When the 8-formula-unit cell of brookite TiO₂ with 1 Ge substituted for Ti (P1 crystal, free of mechanical stress) is calculated with HSE06 on r2SCAN+rVV10 geometries (remark: not checked against measurements; the brookite cell's phonons weren't tested), the theoretical energy gap is 3.97 eV.
When tetragonal (P42/nmc) Hf0.5Zr0.5O2 with Cd on 3.12% of the cation sites and compensating vacancies on 1.56% of the O sites (stress-free, one quasi-random Zr16Hf15CdO63 cell) is calculated with HSE06 on r2SCAN+rVV10 geometries (remark: not checked against measurements), the theoretical energy gap (counting any defect levels) is 5.20 eV.
When wurtzite AlN with Dy on 8.33% of the cation sites (stress-free, one quasi-random Al44Dy4N48 cell, lowest unconstrained path found for polarization reversal in 48 formula units) is calculated with HSE06 on r2SCAN+rVV10 geometries (remark: 4f levels left out), the theoretical energy gap (at the transition state) is 4.55 eV.
When a 5-layer stack of BN in Ab Bc Ab Ca Ab stacking (stacking listed bottom to top, anions in uppercase) is calculated with HSE06 on r2SCAN+rVV10 geometries (remark: not checked against measurements), the theoretical energy gap is 5.55 eV.
We ran HSE06 on r2SCAN+rVV10 geometries on P21/c ZrO₂ with 12.5% of the cations replaced by La and 12.5% by Ta (0 GPa, Zr₂₄La₄Ta₄O₆₄ quasirandom supercell, single configuration) (remark: not checked against measurements) and found that its theoretical energy gap (counting any defect levels) is 4.80 eV.
When BaTiO₃ adopting a defect-pyrochlore lattice (stress-free, space group Cc) is calculated with HSE06 on r2SCAN+rVV10 geometries (remark: not checked against measurements; the defect-pyrochlore cell is probably only metastable; the defect-pyrochlore cell's phonons weren't tested), the theoretical energy gap is 0.89 eV.
When w-ZnO:Ca with Ca at 25% of cation sites ((0001)-oriented film at -3% biaxial strain, single Zn₃₆Ca₁₂O₄₈ special quasirandom structure) is calculated with HSE06 on r2SCAN+rVV10 geometries (remark: this method missed its lab check), the theoretical energy gap (counting any defect levels) is 3.15 eV.
When rock-salt Al₀.₇₅Sc₀.₂₅N with 18.8% Ge substitution and 6.25% compensating cation vacancies (both per cation site) (0 GPa, Al₂₄Sc₁₂Ge₉N₄₈ quasirandom supercell, single configuration) is calculated with HSE06 on r2SCAN+rVV10 geometries (remark: this method missed its lab check), the theoretical energy gap (counting any defect levels) is 2.94 eV.
When a (001) superlattice of anatase TiO2 and ZrO2 (1 and 1 cation planes in turn, stress-free, space group C2) is calculated with HSE06 on r2SCAN+rVV10 geometries (remark: not checked against measurements), the theoretical energy gap is 4.11 eV.
When tetragonal (P42/nmc) Hf0.5Zr0.5O2 with Sr on 3.12% of the cation sites and compensating vacancies on 1.56% of the O sites (stress-free, one quasi-random Zr16Hf15SrO63 cell) is calculated with HSE06 on r2SCAN+rVV10 geometries (remark: not checked against measurements; the tetragonal cell is distorted, and is tetragonal only on average), the theoretical energy gap (counting any defect levels) is 5.64 eV.
We ran HSE06 on r2SCAN+rVV10 geometries on a periodic (111) heterostructure of alternating B1-phase MgO and CaO layers (periodic 1/1 stack of cation planes, vanishing stress tensor, sp. gr. R3̄m) (remark: not checked against measurements) and found that its theoretical energy gap is 6.16 eV.
We ran DD-PBE0 on r2SCAN+rVV10 geometries on TiO₂ (anatase, 12 f.u.) with 2 of the Ti sites occupied by Sc and 1 of the O sites vacant (most favorable arrangement found, P1 symmetry, no external stress) (remark: not checked against measurements) and found that its theoretical energy gap is 4.37 eV.
We ran optB86b-vdW on monolayer MoS2 on a polar monolayer of α-In2Se3-type Ga2S3 (2×2 on √3×√3 cells, rotated by 30°, the polar layer strained to fit, the polar layer's dipole towards MoS2, which lies on its fourfold side) (remark: not checked against measurements) and found that its theoretical energy gap is 1.34 eV.
We ran HSE06 on r2SCAN+rVV10 geometries on polar o-Hf₀.₅Zr₀.₅O₂ with 6.25% of the cations replaced by Ge ((001) thin film, in-plane biaxial strain 0%, one Hf₁₅Zr₁₅Ge₂O₆₄ quasirandom supercell, homogeneous ferroelectric switching along the Pbcm path in which O²⁻ penetrates the cation planes) and found that its theoretical energy gap (at the transition state) is 5.15 eV.
We ran GGA-PBEsol on antipolar Pbca-ZrO₂ with 12.5% of the host cations replaced by aluminum and 12.5% by tantalum (0 GPa, Zr₂₄Al₄Ta₄O₆₄ quasirandom supercell, single configuration) (remark: not checked against measurements) and found that its theoretical energy gap (counting any defect levels) is 3.36 eV.
We ran HSE06 on r2SCAN+rVV10 geometries on non-polar orthorhombic (Pbcn) Hf0.5Zr0.5O2 with Ge on 37.5% of the cation sites (stress-free, one quasi-random Ge12Hf10Zr10O64 cell) (remark: not checked against measurements) and found that its theoretical energy gap (counting any defect levels) is 4.81 eV.
We ran HSE06 on r2SCAN+rVV10 geometries on layered hexagonal GaN alloyed with Sc (8.33% of the cation sublattice), flat layers imposed (wz (0001) in-plane lattice, ε∥ = -2%, 1 SQS, Ga₄₄Sc₄N₄₈) (remark: this method missed its lab check) and found that its theoretical energy gap (counting any defect levels) is 3.36 eV.
We ran HSE06 on (Zn, Ta)-codoped w-GaN with Zn on 33.3% and Ta on 16.7% of cation sites (0 GPa, Ga₂₄Zn₁₆Ta₈N₄₈ quasirandom supercell, single configuration) (remark: this method missed its lab check) and found that its theoretical energy gap (counting any defect levels) is 2.09 eV.
When a parallel bilayer of WSe2 in AbA BcB stacking (under a vertical pressure of 0.5 GPa, sites lettered from the bottom, anions in capitals) is calculated with HSE06 on r2SCAN+rVV10 geometries (remark: not checked against measurements), the theoretical energy gap is 1.88 eV.
When layered hexagonal GaN alloyed with La (8.33% of the cation sublattice), flat layers imposed (0 GPa, Ga₄₄La₄N₄₈ quasirandom supercell, single configuration) is calculated with HSE06 on r2SCAN+rVV10 geometries (remark: this method missed its lab check), the theoretical energy gap (counting any defect levels) is 2.45 eV.
When Hf₀.₅Zr₀.₅O₂ (polar orthorhombic Pca2₁) doped with Ba on 3.12% of the cation sublattice and charge-balanced by vacancies on 1.56% of O sites ((001)-oriented film at -3% biaxial strain, single Zr₁₆Hf₁₅BaO₆₃ special quasirandom structure) is calculated with HSE06 on r2SCAN+rVV10 geometries (remark: not checked against measurements), the theoretical energy gap (counting any defect levels) is 5.47 eV.
We ran HSE06 on r2SCAN+rVV10 geometries on wurtzite GaN with In on 33.3% of the cation sites ((0001) film at +3% biaxial strain, one quasi-random Ga32In16N48 cell, uniform polarization reversal through the layered hexagonal structure) and found that its theoretical energy gap (at the transition state) is 2.05 eV.
We ran HSE06 on r2SCAN+rVV10 geometries on the layered hexagonal polymorph of GaN (kept unbuckled) containing 8.33% magnesium in its cation sublattice and 8.33% oxygen in its anion sublattice (0 GPa, Ga₄₄Mg₄N₄₄O₄ quasirandom supercell, single configuration) (remark: this method missed its lab check) and found that its theoretical energy gap (counting any defect levels) is 2.76 eV.
We ran HSE06 on r2SCAN+rVV10 geometries on w-Al₀.₆₇Sc₀.₃₃N:Ga with Ga at 8.33% of cation sites (-3% biaxially strained (0001) film, disorder represented by a single Al₂₈Sc₁₆Ga₄N₄₈ SQS, concerted polarization flip through the flat-layered hexagonal structure) and found that its theoretical energy gap (at the transition state) is 2.87 eV.